{"compound": "eta-AuSn4", "space_group": "Ccce", "system": "(100) surface, 13.1 Å film", "method": "PET-MAD-S 1.6 (machine-learned potential)", "surface energy σ [J/m^2]": 0.51}
{"compound": "NaCl (001) surface", "system": "film 5.6 angstroms in thickness", "method": "MS2", "surface energy σ [J/m^2]": 0.18, "measured": "surface energy 0.3 J/m² ((001) face, extrapolated to 0 K, cleavage or contact angle)"}
{"compound": "monoclinic Au8In (100) surface", "space_group": "C2/m", "system": "film 4.3 angstroms in thickness", "method": "PET-MAD-S 1.6 (machine-learned potential)", "surface energy σ [J/m^2]": 1.06}
{"compound": "tetragonal IrPdZnSn (100) surface", "space_group": "I-4m2", "system": "film 8.3 angstroms in thickness", "method": "SevenNet-0 (machine-learned potential)", "surface energy σ [J/m^2]": 0.87}